Calculated properties

When ScPb₂BiO₆ (space group Pmm2) is calculated with PBEsol, the formation energy is -1.65 eV atom⁻¹. When Sc₃HfCu₈ (space group R3m) is calculated with LDA, the formation energy is -0.19 eV atom⁻¹.